Relaxed structures from a DFT study of the etch step CF4(g) → CF3 (on 1 Rh) + F (on 3 Rh) (CF4 breaking its C-F bond) on bare Rh(111)

They can include metastable forms and reference structures, such as a clean host or a free molecule. Learned potentials proposed many of the starting structures, and made any amorphous part.

A slab (CF4Rh64, net moment 0.5 μB), relaxed in r2SCAN+rVV10 with the first 32 atoms held:
69
Lattice="10.7142 0 0 -5.3571 9.2788 0 0 0 25" pbc="T T F"
Rh 0 1.546 6
Rh 2.679 1.546 6
Rh 5.357 1.546 6
Rh 8.036 1.546 6
Rh -1.339 3.866 6
Rh 1.339 3.866 6
Rh 4.018 3.866 6
Rh 6.696 3.866 6
Rh -2.679 6.186 6
Rh 0 6.186 6
Rh 2.679 6.186 6
Rh 5.357 6.186 6
Rh -4.018 8.506 6
Rh -1.339 8.506 6
Rh 1.339 8.506 6
Rh 4.018 8.506 6
Rh 1.339 0.773 8.187
Rh 4.018 0.773 8.187
Rh 6.696 0.773 8.187
Rh 9.375 0.773 8.187
Rh 0 3.093 8.187
Rh 2.679 3.093 8.187
Rh 5.357 3.093 8.187
Rh 8.036 3.093 8.187
Rh -1.339 5.413 8.187
Rh 1.339 5.413 8.187
Rh 4.018 5.413 8.187
Rh 6.696 5.413 8.187
Rh -2.679 7.732 8.187
Rh 0 7.732 8.187
Rh 2.679 7.732 8.187
Rh 5.357 7.732 8.187
Rh 0 -0.001 10.34
Rh 2.679 0 10.341
Rh 5.357 0 10.341
Rh 8.036 0 10.341
Rh -1.338 2.319 10.341
Rh 1.339 2.319 10.341
Rh 4.018 2.32 10.341
Rh 6.697 2.32 10.342
Rh -2.678 4.639 10.341
Rh 0 4.64 10.341
Rh 2.678 4.639 10.341
Rh 5.357 4.639 10.341
Rh -4.018 6.959 10.341
Rh -1.339 6.96 10.341
Rh 1.34 6.959 10.342
Rh 4.017 6.958 10.341
Rh -0.001 1.546 12.5
Rh 2.678 1.547 12.501
Rh 5.357 1.546 12.5
Rh 8.036 1.548 12.5
Rh -1.34 3.866 12.499
Rh 1.339 3.865 12.501
Rh 4.018 3.865 12.5
Rh 6.696 3.867 12.501
Rh -2.68 6.186 12.5
Rh -0.002 6.186 12.501
Rh 2.68 6.183 12.501
Rh 5.357 6.186 12.5
Rh -4.018 8.505 12.5
Rh -1.34 8.506 12.5
Rh 1.34 8.508 12.5
Rh 4.019 8.505 12.499
F 2.454 6.342 15.646
F 0.293 6.484 15.65
F 1.495 8.285 15.657
C 1.415 7.035 16.093
F 1.418 7.028 17.414
